LAK on r2SCAN geometries gives an In atom (bonded to 5 O; 3.97 Å from the defect) at an O vacancy holding one H (charge +1; as H on metal; the missing O was bonded to 1 In, 1 Ga and 2 Zn; nearest metals Ga at 1.9 Å, In at 2.3 Å, Zn at 2.6 Å, Zn at 3.1 Å and In at 3.6 Å) in amorphous form of InGaZnO₄ (remark: such values missed their lab check, which had only other elements; a learned potential made the glass; includes a lasting rearrangement of the glass) a ¹¹⁵In C_Q of -150 MHz.